Calculated properties

Crystal & Space group & Theory & Bulk elastic modulus [GPa] \\
\hline
LuSc2TaO7 (lutetium scandium tantalum oxide) & C2221, #20 & MACE-MPA-0 (machine-learned potential) & 156 \\
Cs3Rb5O4 (cesium rubidium oxide) & Cm, #8 & SevenNet-l3i5+D3(BJ) (machine-learned potential) & 12 \\